Computed values

WAl₃ [I4/mmm, No. 139] by r²SCAN → E_form -0.12 eV atom⁻¹